Task: estimate the LAK on r2SCAN geometries result for a Zn atom (neighbours O at 1.93, 1.95, 1.95 and 2.12 Å; H at 1.96 Å; nearest metal Zn at 2.98 Å; 1.96 Å from the defect) at interstitial H (charge 0; as H on metal; nearest metals Zn at 1.7 Å, Zn at 2.0 Å, Ga at 2.6 Å, Ga at 3.3 Å and In at 3.3 Å) in amorphous In-Ga-Zn-O (In:Ga:Zn = 1:1:2) (remark: a learned potential made the glass; the structure isn't a minimum in HSE06; this form is never the stable one in HSE06).
Answer: site-projected s spin magnetisation (PAW sphere) -0.009 electrons, p-orbital spin population in the atom's PAW sphere -0.007 electrons and l = 2 spin population in the atom's PAW augmentation sphere 0.041 electrons

Q: What does r2SCAN give for an O atom (bonded to 2 In, 1 Ga and 1 Zn; to 2 In and 1 Ga without the defect; 2.05 Å from the defect) at an O vacancy holding one H (charge -1; as H on metal; the missing O was bonded to 1 In, 1 Ga and 1 Zn; nearest metals Zn at 1.5 Å, Ga at 2.0 Å, In at 2.8 Å, In at 3.2 Å and Ga at 3.3 Å) in amorphous InGaZnO4 quenched at 270 K/ps (remark: not checked against measurements; a learned potential made the glass; it may ionize in a larger cell; metals trap two of the electrons, and in HSE06 such forms are almost never as stable as charge +1; without the cell's charged background, about 0.2 eV higher per unit of positive charge; with the core hole its sign may differ)?
A: The O 1s binding energy shift without final-state effects, relative to the O average in the defect-free film is -0.33 eV and the change in the atom's initial-state O 1s binding energy on introducing the defect is -0.33 eV.

Task: estimate the optB88-vdW//r2SCAN+rVV10 result for the reaction Hf(NMe2)4 → Hf(NMe2)3* + NMe2* (Hf(NMe2)4 = tetrakis(dimethylamido)hafnium) at a full inhibitor layer of (diethylamino)trimethylsilane (bound by SiMe3(NEt2) → SiC7H18N* + ½ H2; 2.0 per nm²) on clean W(110) (in-plane cell area 1.48 nm²) (remark: not checked against measurements; other bonds change too; the inhibitors move aside, over an unknown barrier).
Answer: adsorbed-product state energy with respect to the isolated reactants 0.86 eV

Task: estimate the ωB97X-D3(BJ) result for gaseous CrO2I2⁻ (doublet, anion of: diiododioxochromium).
Answer: distance between the central Cr atom and a coordinating O atom 1.565 Å, distance between the central Cr atom and a coordinating I atom 2.558 Å, bond angle ∠(I–Cr–I) 102 deg, I–Cr–O valence angle 109 deg and bond angle ∠(O–Cr–O) 118 deg

Task: estimate the HSE06 on r2SCAN+rVV10 geometries result for a WS2 monolayer on a polar CuInP2S6 monolayer ((2×2)/(1×1) supercell, lattice mismatch taken up by the polar layer, its dipole and Cu side facing WS2) (remark: not checked against measurements).
Answer: ΔEv (WS2 edge minus polar-layer edge) 0.543 eV, valence band edge Ev of WS2 referenced to the vacuum level beneath the polar layer -6.651 eV, CBM offset ΔE_CBM of WS2 referenced to the polar layer 0.470 eV and conduction band edge Ec of WS2 with respect to the vacuum level beneath the polar layer -4.322 eV

Q: What does HSE06 ΔSCF on r2SCAN+rVV10 geometries give for an N atom (bonded to 2 C and Zr; accepting an H bond from O; one of 3 alike) of intact adsorbed Zr(NMe2)4 on surface-hydroxylated (0001) α-Al2O3 (areal density of bridging OH = 15.3 nm⁻²) (adsorbed at a surface density of 0.73 × 10¹⁴ per cm²) (remark: not checked against measurements)?
A: The ΔEb(N 1s) vs. gas-phase Zr[N(CH3)2]4 (N bonded to 2 C and Zr) is -0.91 eV.

Task: estimate the PBE0-D3(BJ)//ωB97X-D3(BJ) result for gaseous Mo(O)Me⁻ (triplet, anion of: methyloxomolybdenum) (remark: the singlet is spin-contaminated, so the true gap is probably about twice this; a ground state's spin is unsure).
Answer: Eel(S = 0) − Eel(S = 1) 0.25 eV

Q: What does CCSD(T)//ωB97X-D3(BJ) give for the loss of I⁻ from SeI4 on gas-phase electron attachment to leave neutral SeI3 (remark: not checked against measurements)?
A: The thermodynamic threshold energy at 0 K is -2.39 eV.